{"formula": "Y2RuAgC", "sg": "P4/mmm", "case": "substitutional B impurity at the C site, 1 in 6", "xc": "DFT-HSE06", "average DOS within approximately ±0.4 eV of the Fermi level [states/eV per atom]": 0.404}
{"formula": "NbMoSi", "sg": "P31m", "xc": "DFT-r2SCAN", "average DOS within approximately ±0.4 eV of the Fermi level [states/eV per atom]": 0.388}
{"formula": "Ge4S2SeTe", "sg": "R3m", "case": "(11-20) surface, 3.9 Å film", "xc": "r2SCAN+SOC", "remark": "doubtful: it includes the strain energy of another functional's geometry", "specific surface energy [J/m²]": 0.15}
{"formula": "Sb4AsTe7", "sg": "P-3m1", "xc": "HISS", "average DOS within approximately ±0.4 eV of the Fermi level [states/eV per atom]": 0.337}
{"formula": "SbVS4", "sg": "P2/m", "xc": "r2SCAN+D3(BJ)", "average DOS within approximately ±0.2 eV of the Fermi level [states/eV per atom]": 0.380}
{"formula": "In3GaPAs3", "sg": "P1", "case": "neutral In vacancy (next to 2 As and 2 P), 32-atom cell, from the pure elements", "xc": "MACE-MPA-0+D3(BJ) (machine-learned potential)", "defect formation enthalpy ΔH_f [eV]": 2.32}
{"formula": "Cs3H2F", "sg": "Immm", "case": "(001) surface, 6.5 Å film", "xc": "SCAN+rVV10", "CBM depth below vacuum [eV]": 0.71}
{"formula": "Co4NiCu3", "sg": "R-3m", "xc": "DFT-PBEsol", "lattice parameter a [Å]": 4.951, "lattice parameter c [Å]": 12.13}
{"formula": "rock salt yttrium nitride", "case": "substitutional Ir impurity at the Y site, 1 in 16", "xc": "r2SCAN+rVV10", "substitutional energy [eV]": 5.90}
{"formula": "La2Pd4AuSb3", "sg": "C222", "case": "substitutional Li impurity at the Pd site (site 2 of 3), 1 in 12", "xc": "DFT-HSE06", "remark": "doubtful: it includes the strain energy of another functional's geometry", "substitutional energy [eV]": 0.20}
{"formula": "Ge2Si3C3", "sg": "Pm", "xc": "DFT-PBEsol", "calculated electronic band gap [eV]": 0.00}
{"formula": "In2CoNiSb2(11-20) surface", "sg": "R3m", "case": "4.3 Å film", "xc": "PBEsol+DMFT", "largest persistent d-electron local moment in the paramagnet [Bohr magnetons]": 0.448, "highest instantaneous on-site magnetic moment of the d electrons [Bohr magnetons]": 1.440, "QP mass enhancement": 1.453}
{"formula": "Pd6Ge2Sb(10-10) surface", "sg": "P-62m", "case": "18.5 Å film", "xc": "HSE03", "remark": "doubtful: it includes the strain energy of another functional's geometry", "specific surface energy [J/m²]": 1.25}
{"formula": "Sc3CoGa3Sn2(10-10) surface", "sg": "P-62m", "case": "6.0 Å film", "xc": "DFT-r2SCAN", "average DOS within approximately ±0.2 eV of the Fermi level [states/eV per atom]": 0.640}
{"formula": "MnCo2Ni4", "sg": "Cm", "xc": "DFT-r2SCAN", "V/N [Å3/atom]": 11.0}
{"formula": "Nb10LiGa7", "sg": "Cm", "case": "far pair", "xc": "DFT-PBEsol", "average DOS within approximately ±0.4 eV of the Fermi level [states/eV per atom]": 0.546}
{"formula": "Fe6Co", "sg": "R-3", "xc": "DFT-r2SCAN", "calculated electronic band gap [eV]": 0.00}
{"formula": "Mg5Bi", "case": "(10-10) film, about 8 Å thick ({11-20} on the underlying hexagonal axes), with In for the outermost Mg", "xc": "DFT-HSE06", "calculated electronic band gap [eV]": 0.00}
{"formula": "MgPt4Ni2Pd2", "sg": "Imm2", "xc": "vdW-DF2", "magnetic moment per atom [μ_B/atom]": 0.23}
{"formula": "MgTiN2", "sg": "R-3m", "case": "(11-20) surface, 10.5 Å film", "xc": "DFT-r2SCAN", "calculated smallest valence-to-conduction band gap at the same k-point [eV]": 0.860}
{"formula": "ErPd2Si2", "sg": "I4/mmm", "case": "substitutional Ca impurity at the Er site, 1 in 5", "xc": "BEEF-vdW", "remark": "doubtful: it includes the strain energy of another functional's geometry", "substitutional energy [eV]": 0.25}
{"formula": "KLaIn2Cl6", "sg": "R3", "case": "neutral missing Cl atom (site 2 of 2), 30-atom cell, from the pure elements", "xc": "r2SCAN+rVV10", "remark": "doubtful: it includes the strain energy of another functional's geometry", "defect formation enthalpy ΔH_f [eV]": 4.10}
{"formula": "MoNi2Zn", "sg": "P4/mmm", "case": "(110) surface, 11.1 Å film", "xc": "DFT-r2SCAN", "calculated electronic band gap [eV]": 0.00}
{"formula": "Ta3Nb2N5", "sg": "P-6m2", "case": "C substituting for N (next to 6 Nb), 20% C", "xc": "DFT-HSE06", "average DOS within approximately ±0.4 eV of the Fermi level [states/eV per atom]": 0.224}